compound, symmetry, case, method, remark, result
orthorhombic Be2PN3, Cmc2_1, +1.5% uniaxial strain along [001], r2SCAN, -, energy relative to the unstrained structure 3.057 meV per atom; uniaxial normal stress (compression negative) 8.287 GPa
tetragonal FeNi3Al4, P4/mmm, -1.2% biaxial strain in the (100) plane, PET-OMAD-S (machine-learned potential), -, energy relative to the unstrained structure 1.575 meV per atom; mean in-plane stress σ∥ (positive = tensile) -1.836 GPa
chalcopyrite CdSnAs2, I-42d, +1.6% biaxial strain in the (110) plane, r2SCAN, -, energy relative to the unstrained structure 4.604 meV per atom; mean in-plane stress σ∥ (positive = tensile) 1.599 GPa
half-Heusler TiIrAs, F-43m, -0.5% biaxial strain in the (001) plane, vdW-DF-C09, -, energy relative to the unstrained structure 0.514 meV per atom; mean in-plane stress σ∥ (positive = tensile) -0.984 GPa
trigonal Ga3PAs2, P3m1, +0.5% uniaxial strain along [0001], MACE-MPA-0+D3(BJ) (machine-learned potential), -, energy relative to the unstrained structure 0.216 meV per atom; uniaxial normal stress (compression negative) 0.630 GPa
CsSnF2Br, Cm, +0.75% uniaxial strain along [010], PBEsol, -, energy relative to the unstrained structure 0.102 meV per atom; uniaxial normal stress (compression negative) 0.141 GPa
zinc-blende CdTe, F-43m, +1% uniaxial strain along [001], r2SCAN, -, energy relative to the unstrained structure 0.213 meV per atom; uniaxial normal stress (compression negative) 0.245 GPa
FeSi-type MnSi, -, +1.5% biaxial strain in the (001) plane, PET-OMat-S (machine-learned potential), -, energy relative to the unstrained structure 5.561 meV per atom; mean in-plane stress σ∥ (positive = tensile) 5.029 GPa
InGa2AlAs4, Amm2, -3% uniaxial strain along [100], PBEsol, -, energy relative to the unstrained structure 6.968 meV per atom; uniaxial normal stress (compression negative) -3.156 GPa
monoclinic Tl3In2Cl2Br3, Cm, "+2.4% biaxial strain in the (001) plane, other dimensions held", PBEsol, -, energy relative to the unstrained structure 5.647 meV per atom; mean in-plane stress σ∥ (positive = tensile) 1.056 GPa
hexagonal Zr3Ti3Ge2As, P-62m, +2% biaxial strain in the (0001) plane, HISS, doubtful, energy relative to the unstrained structure 11.34 meV per atom
tetragonal ordered PbSe0.5Te0.5, P4/nmm, +0.8% biaxial strain in the (001) plane, GFN1-xTB (tight binding), -, energy relative to the unstrained structure 3.230 meV per atom; mean in-plane stress σ∥ (positive = tensile) 2.231 GPa
In5NP2As2, R3m, -1.6% biaxial strain in the (0001) plane, r2SCAN, -, energy relative to the unstrained structure 5.514 meV per atom; mean in-plane stress σ∥ (positive = tensile) -2.287 GPa
magnesite (MgCO3), R-3c, -3% uniaxial strain along [1-100], PBEsol, -, energy relative to the unstrained structure 5.948 meV per atom; uniaxial normal stress (compression negative) -6.597 GPa
NiCu3Ag2, P-3m1, "+2% uniaxial strain along [0001], other dimensions held", EAM (force field), -, energy relative to the unstrained structure 3.347 meV per atom; uniaxial normal stress (compression negative) 3.753 GPa
rhombohedral InGa5B2Sb8, R3m, -3% uniaxial strain along [11-20], PBEsol, -, energy relative to the unstrained structure 6.534 meV per atom; uniaxial normal stress (compression negative) -2.534 GPa
trigonal B2Al4P5As, P3m1, -0.75% biaxial strain in the (0001) plane, r2SCAN, -, energy relative to the unstrained structure 1.282 meV per atom; mean in-plane stress σ∥ (positive = tensile) -1.543 GPa
triclinic CuAgIn2Se2Te2, P1, +2.25% shear strain between [010] and [100], BEEF-vdW, -, energy relative to the unstrained structure 1.013 meV per atom; stress in shear 0.465 GPa
zinc-blende ZnSe, F-43m, "+2.25% uniaxial strain along [110], other dimensions held", PBEsol, -, energy relative to the unstrained structure 3.783 meV per atom; uniaxial normal stress (compression negative) 2.370 GPa
monoclinic Cu2B2S3Se, C2, +2% biaxial strain in the (001) plane, r2SCAN, -, energy relative to the unstrained structure 7.579 meV per atom; mean in-plane stress σ∥ (positive = tensile) 4.045 GPa
thortveitite-type In2Ge2O7, C2/m, +1.5% biaxial strain in the (001) plane, GAM, -, energy relative to the unstrained structure 2.899 meV per atom; mean in-plane stress σ∥ (positive = tensile) 2.518 GPa
triclinic Zn3HgW2O8, P1, "+2.4% uniaxial strain along [001], other dimensions held", r2SCAN, -, energy relative to the unstrained structure 1.974 meV per atom; uniaxial normal stress (compression negative) 1.831 GPa
monoclinic In2Si2O7, C2/m, +2% uniaxial strain along [001], optB86b-vdW, -, energy relative to the unstrained structure 1.978 meV per atom; uniaxial normal stress (compression negative) 2.872 GPa
rhombohedral LiAuH2, R-3m, +3% uniaxial strain along [0001], WC, -, energy relative to the unstrained structure 2.392 meV per atom; uniaxial normal stress (compression negative) 2.643 GPa
tetragonal WPtAg, P4/nmm, -1.2% biaxial strain in the (001) plane, PET-OMat-S (machine-learned potential), -, energy relative to the unstrained structure 4.888 meV per atom; mean in-plane stress σ∥ (positive = tensile) -4.058 GPa
trigonal SnSi2Ge3, P3m1, "-1.5% biaxial strain in the (0001) plane, other dimensions held", MS0, -, energy relative to the unstrained structure 7.542 meV per atom; mean in-plane stress σ∥ (positive = tensile) -3.106 GPa
tetragonal Ti2VSi2, P4/mbm, -0.5% uniaxial strain along [110], MACE-MPA-0 (machine-learned potential), -, energy relative to the unstrained structure 0.264 meV per atom; uniaxial normal stress (compression negative) -1.163 GPa
RhSn2, Fm-3m, "+2% biaxial strain in the (001) plane, other dimensions held", PET-MAD-S 1.6 (machine-learned potential), -, energy relative to the unstrained structure 11.14 meV per atom; mean in-plane stress σ∥ (positive = tensile) 4.030 GPa
In3AlP3As, Amm2, "+2.4% biaxial strain in the (010) plane, other dimensions held", r2SCAN, -, energy relative to the unstrained structure 14.35 meV per atom; mean in-plane stress σ∥ (positive = tensile) 3.641 GPa
tetragonal ScAl2N3, I-4m2, -0.75% uniaxial strain along [100], PET-OMat-S (machine-learned potential), -, energy relative to the unstrained structure 0.537 meV per atom; uniaxial normal stress (compression negative) -1.883 GPa
Ga3NP2, I-4m2, "-3% uniaxial strain along [001], other dimensions held", PBEsol, -, energy relative to the unstrained structure 8.061 meV per atom; uniaxial normal stress (compression negative) -4.688 GPa
trigonal Rb2AgRhH6, P-3m1, "-4.5% biaxial strain in the (0001) plane, other dimensions held", r²SCAN+D3(BJ)-ATM, -, energy relative to the unstrained structure 11.26 meV per atom; mean in-plane stress σ∥ (positive = tensile) -2.800 GPa